Task: estimate the HSE06 result for BeTe [Pm-3n].
Answer: calculated direct gap Eg^dir 2.55 eV
In experiments on BeTe (F-43m), the smallest direct gap is 4.1 eV (298 K).

Q: What does HSE06 give for K₂BaMgBi₂ [Pmc2₁]?
A: The calculated direct gap Eg^dir is 0.55 eV.

Task: estimate the HSEsol result for silver tetrachloropalladate(II) [C2/m].
Answer: calculated direct gap Eg^dir 2.41 eV, volumetric mass density 4.78 g/cm^3 and energy relative to competing phases 15 meV/atom

Q: What does r2SCAN+U+rVV10 give for iron(IV) fluoride [I4/m]?
A: The calculated direct gap Eg^dir is 0.79 eV.

Q: What does HSE06 give for LiAlSiO₄ [Pna2₁]?
A: The calculated direct gap Eg^dir is 7.11 eV, the volumetric mass density is 2.57 g/cm^3 and the energy relative to competing phases is 32 meV/atom.
Experiment gives LiAlSiO4 (low eucryptite, trigonal) a density of 2.67 g/cm³ (293 K).

Q: What does HSEsol give for Li6TeS2 [P-62m]?
A: The calculated direct gap Eg^dir is 3.84 eV, the volumetric mass density is 2.67 g/cm^3 and the energy relative to competing phases is 95 meV/atom.

Q: What does r2SCANh give for NaLiGeF₆ [P3̄1c]?
A: The calculated direct gap Eg^dir is 8.74 eV, the volumetric mass density is 3.41 g/cm^3 and the energy relative to competing phases is -2 meV/atom.

Task: estimate the r²SCAN result for BeCN₂ [P2₁/c].
Answer: calculated direct gap Eg^dir 2.33 eV